First-principles data

| Formula | Space group | Method | Calculated E_onset − Eg [eV] | Threshold energy for direct absorption of 10 per micrometer [eV] | Photovoltaic efficiency limit of a 0.5 μm film from direct optical transitions [%] |
|---|---|---|---|---|---|
| KLiBiF6 | P-31c | r2SCAN shifted to the HSE06 gap | 0.13 | 1.63 | 5.4 |